DFT results

crystal; space group; system; method; remark; defect formation energy [eV]
AgGeAsO5; C2/c; neutral Ge vacancy, 32-atom cell, from the pure elements; LDA; doubtful: it includes the strain energy of another functional's geometry; 7.44
WMnPd14; P4/mmm; neutral Pd vacancy (site 4 of 5), 32-atom cell, from the pure elements; MACE-MPA-0 (machine-learned potential); -; 1.41
Sn4GaMg3Sr2; #115; neutral boron interstitial, 30-site supercell, all Δμ = 0 relative to the elemental phases; BEEF-vdW; doubtful: it includes the strain energy of another functional's geometry; 2.18
Ga2SbBi; P-4m2; neutral Sb-on-Bi antisite, 32-atom cell, from the pure elements; PET-OMat-S+D3(BJ) (machine-learned potential); -; -0.39
Ti2Pd2Au2InAl; P-4m2; neutral In-on-Al antisite, 32-atom cell, from the pure elements; r2SCAN; -; 0.58
Na2KP; #59; neutral native phosphorus interstitial, 32-site supercell, all Δμ = 0 relative to the elemental phases; HSE06; doubtful: it includes the strain energy of another functional's geometry; 0.40
Sb3Te2S; #164; neutral antimony-site vacancy (site 2 of 3), 48-site supercell, all Δμ = 0 relative to the elemental phases; SCAN+rVV10; doubtful: it includes the strain energy of another functional's geometry; 1.22
H8CdCuO4Cl4; #2; neutral hydrogen-site vacancy (site 3 of 4), 36-site supercell, all Δμ = 0 relative to the elemental phases; PBEsol; -; 2.36